Computed values

compound; symmetry; functional; result
hexagonal SiO2; P6_522; r2SCAN+SOC; "valence-band spin splitting Δ_v 5 meV; energy separation of the spin-split conduction bands 0.00 meV"
tetragonal K4AgBr5; I4; r2SCAN+SOC; "valence-band spin splitting Δ_v 0.00 meV; energy separation of the spin-split conduction bands 0.00 meV"
monoclinic C8H10O4; P2_1/c; r2SCAN+SOC; "valence-band spin splitting Δ_v 0.00 meV; k-linear spin-splitting coefficient of the valence band 0.00 eV Å; energy separation of the spin-split conduction bands 0.00 meV; coefficient α of the linear-in-k spin splitting in the conduction band 0.00 eV Å"
monoclinic RuAsP; P2/m; r2SCAN+SOC; "valence-band spin splitting Δ_v 0.00 meV; k-linear spin-splitting coefficient of the valence band 0.00 eV Å; energy separation of the spin-split conduction bands 0.00 meV; coefficient α of the linear-in-k spin splitting in the conduction band 0.00 eV Å"
alpha-Na2UO4; -; r2SCAN+SOC; "valence-band spin splitting Δ_v 0.00 meV; k-linear spin-splitting coefficient of the valence band 0.00 eV Å; energy separation of the spin-split conduction bands 0.00 meV; coefficient α of the linear-in-k spin splitting in the conduction band 0.00 eV Å"
monoclinic LiMoO2(AsO4); P2_1; r2SCAN+SOC; "valence-band spin splitting Δ_v 0.00 meV; energy separation of the spin-split conduction bands 0.00 meV"
monoclinic CsYSiS4; P2_1; r2SCAN+SOC; "valence-band spin splitting Δ_v 9 meV; energy separation of the spin-split conduction bands 0.00 meV"
CsCaHCl2; P4/mmm; r2SCAN+SOC; "valence-band spin splitting Δ_v 0.00 meV; k-linear spin-splitting coefficient of the valence band 0.00 eV Å; energy separation of the spin-split conduction bands 0.00 meV; coefficient α of the linear-in-k spin splitting in the conduction band 0.00 eV Å"
K3H2I3; C2/m; r2SCAN+SOC; "valence-band spin splitting Δ_v 0.00 meV; k-linear spin-splitting coefficient of the valence band 0.00 eV Å; energy separation of the spin-split conduction bands 0.00 meV; coefficient α of the linear-in-k spin splitting in the conduction band 0.00 eV Å"
orthorhombic Rb2MgTe2; Ibam; r2SCAN+SOC; "valence-band spin splitting Δ_v 0.00 meV; k-linear spin-splitting coefficient of the valence band 0.00 eV Å; energy separation of the spin-split conduction bands 0.00 meV; coefficient α of the linear-in-k spin splitting in the conduction band 0.00 eV Å"
orthorhombic GeSe; Pmmn; r2SCAN+SOC; "valence-band spin splitting Δ_v 0.00 meV; k-linear spin-splitting coefficient of the valence band 0.00 eV Å; energy separation of the spin-split conduction bands 0.00 meV; coefficient α of the linear-in-k spin splitting in the conduction band 0.00 eV Å"
cubic Ba4AgSb3O12; Im-3m; r2SCAN+SOC; "valence-band spin splitting Δ_v 0.00 meV; k-linear spin-splitting coefficient of the valence band 0.00 eV Å; energy separation of the spin-split conduction bands 0.00 meV; coefficient α of the linear-in-k spin splitting in the conduction band 0.00 eV Å"
monoclinic BaGa2As2; P2/m; r2SCAN+SOC; "valence-band spin splitting Δ_v 0.00 meV; k-linear spin-splitting coefficient of the valence band 0.00 eV Å; energy separation of the spin-split conduction bands 0.00 meV; coefficient α of the linear-in-k spin splitting in the conduction band 0.00 eV Å"
monoclinic La3PO3; C2/m; r2SCAN+SOC; "valence-band spin splitting Δ_v 0.00 meV; k-linear spin-splitting coefficient of the valence band 0.00 eV Å; energy separation of the spin-split conduction bands 0.00 meV; coefficient α of the linear-in-k spin splitting in the conduction band 0.00 eV Å"
monoclinic Na2CeMgTe4; P2/m; r2SCAN+SOC; "valence-band spin splitting Δ_v 0.00 meV; k-linear spin-splitting coefficient of the valence band 0.00 eV Å; energy separation of the spin-split conduction bands 0.00 meV; coefficient α of the linear-in-k spin splitting in the conduction band 0.00 eV Å"
Ba4InSbO8; Cmmm; r2SCAN+SOC; "valence-band spin splitting Δ_v 0.00 meV; k-linear spin-splitting coefficient of the valence band 0.00 eV Å; energy separation of the spin-split conduction bands 0.00 meV; coefficient α of the linear-in-k spin splitting in the conduction band 0.00 eV Å"